Calculated properties

monoclinic Sr₃Pd₂Sb₄ in C2/m, no. 12 / r2SCAN+rVV10 / absorption of a small sphere in water (400 to 700 nm) 13 μm²/μm³ / absorption of a small sphere in water (700 to 1350 nm) 4.3 μm²/μm³
trigonal Cr₃Se₄ in P3̄m1, no. 164 / r2SCAN+rVV10 / mean interband ε2 from 800 to 2500 nm 15
orthorhombic Ta₃B₄ in Immm, no. 71 / DFT-r2SCAN / reflectance (450 nm) 49 % / reflectance (550 nm) 51 % / reflectance (633 nm) 56 % / reflectance (650 nm) 57 %
orthorhombic HfTiC in Pmmn, no. 59 / DFT-r2SCAN / states at the Fermi level per eV per atom of its element (Hf 5d) 0.97 / states at the Fermi level per eV per atom of its element (Ti 3d) 0.52 / states at the Fermi level per eV per atom of its element (C 2p) 0.059
tetragonal VPt₅Ge in P4/mmm, no. 123 / DFT-r2SCAN / mean Bader charge (V) 1.46 e / mean Bader charge (Pt) -0.45 e / mean Bader charge (Ge) 0.77 e
tetragonal ZnRuSbO₆ in P4₂nm, no. 102 / DFT-r2SCAN / largest spin moment within a sphere 1.54 μB / best other order less best altermagnet -9.9 meV per magnetic atom
monoclinic Cs₃La₂NpSe₆ in C2/m, no. 12 / r2SCAN+rVV10 / electron mass (at 7° from the normal to the bc plane) 0.56 m_e / electron mass (along b) 0.57 m_e / electron mass (at 7° from c) 0.64 m_e
monoclinic CaCuCrS₃ in P2₁/m, no. 11 / DFT-r2SCAN / bulk modulus 71 GPa
orthorhombic Sc₃Ni₃Al in Cmcm, no. 63 / DFT-r2SCAN / volume 16.2 Å³ per atom
rhombohedral La₂AgIrO₆ in R3̄, no. 148 / DFT-r2SCAN / sizes of spin moments (with spin-orbit coupling, Ir) 0.71 μB
tetragonal NbZn₂Al in P4/mmm, no. 123 / DFT-r2SCAN / formation energy -0.33 eV per atom
monoclinic Ag₃NiBr₂F₆ in C2/m, no. 12 / r2SCAN+U / magnetic moment 0.00 μB per atom
triclinic C₁₁H₉Cl₂NO₅ in P1̄, no. 2 / DFT-HSE06 / theoretical band gap 2.35 eV
tetragonal YIr₄B₄ in P4₂/n, no. 86 / DFT-r2SCAN / interband ε2 (3 eV) 14 / interband ε2 (5 eV) 10
tetragonal Mn₈Ru in I4/mmm, no. 139 / DFT-r2SCAN / interband ε2 (0.5 eV) 41 / interband ε2 (0.75 eV) 33 / interband ε2 (1 eV) 43 / interband ε2 (1.25 eV) 40 / interband ε2 (1.5 eV) 32 / interband ε2 (2 eV) 27
monoclinic AgMnBrCl₆ in C2, no. 5 / DFT-HSE06 / theoretical least direct gap 1.17 eV
monoclinic KAl₅S₈ in C2/m, no. 12 / DFT-r2SCAN / field gradient Vzz (K) -1.72 ×10²¹ V/m² / field gradient's asymmetry (K) 0.64 / quadrupole coupling size (K) 2.50 MHz / highest NQR line (K) 1.33 MHz
monoclinic Cs₂NaLi₃Sb₂ in Pm, no. 6 / r2SCAN+rVV10 shifted to the HSE06 gap / refractive index at 589 nm (along b) 2.93 / refractive index at 589 nm (nearly perpendicular to the ab plane) 3.09 / refractive index at 589 nm (at 3° from a) 3.38
monoclinic ScHf₂TiN₄ in P2/m, no. 10 / DFT-r2SCAN / resistivity times mean free path along worst axis 15.3 ×10⁻¹⁶ Ω m²
monoclinic Mg₂ZrNb₃N₆ in C2/m, no. 12 / DFT-r2SCAN / density 6.48 g/cm³
cubic Cs₂NaAgF₆ in Fm3̄m, no. 225 / DFT-r2SCAN / volume 17.3 Å³ per atom
Hf2ZrIn in P4/mmm / DFT-r2SCAN / interband ε2 (0.5 eV) 55 / interband ε2 (0.75 eV) 58 / interband ε2 (1 eV) 59 / interband ε2 (1.25 eV) 39 / interband ε2 (1.5 eV) 30 / interband ε2 (2 eV) 21
tetragonal Ni₆GeSb in P4/mmm, no. 123 / DFT-r2SCAN / mean Bader charge (Ni) -0.09 e / mean Bader charge (Ge) 0.20 e / mean Bader charge (Sb) 0.35 e
BaMg2RhGa in P4/mmm / DFT-r2SCAN / interband ε2 (0.5 eV) 11 / interband ε2 (0.75 eV) 13 / interband ε2 (1 eV) 8.4 / interband ε2 (1.25 eV) 6.5 / interband ε2 (1.5 eV) 7.8 / interband ε2 (2 eV) 12
W2CrB2 in P4/mbm / DFT-r2SCAN / elastic constant (C11) 580 GPa / elastic constant (C12) 171 GPa / elastic constant (C13) 221 GPa / elastic constant (C33) 583 GPa / elastic constant (C44) 257 GPa / elastic constant (C66) 201 GPa
6H-CdI₂ in P3m1, no. 156 / r2SCAN+rVV10 / distance to the next valence band 0.00 eV
orthorhombic Y₄ZnTe₃ in Cmmm, no. 65 / r2SCAN+rVV10 / mean Bader charge (Y) 1.64 e / mean Bader charge (Zn) -2.04 e / mean Bader charge (Te) -1.50 e
orthorhombic FrLaMnSe₃ in Cmcm, no. 63 / r2SCAN+rVV10 / distance to the next valence band of its spin 0.00 eV
YbPtSb in F-43m / DFT-r2SCAN / sizes of spin moments (with spin-orbit coupling, Yb) 0.41 μB
monoclinic Li₂PuSe₃ in C2/m, no. 12 / DFT-r2SCAN / nearest neighbours (Li–Se) 2.76 Å / nearest neighbours (Pu–Se) 2.81 Å
monoclinic AgCu₂PdCl₈ in P2/m, no. 10 / r2SCAN+rVV10 / formation energy -0.70 eV per atom
monoclinic C₈H₂₀N₂O₁₀ in P2₁/c, no. 14 / r2SCAN+rVV10 shifted to the HSE06 gap / onset of direct absorption at 1 per μm 5.61 eV / theoretical onset above band gap 0.03 eV / onset of direct absorption at 10 per μm 6.88 eV / direct absorption at 589 nm 0.00 per μm / efficiency of an ideal solar cell 0.5 μm thick by direct absorption 0.0 %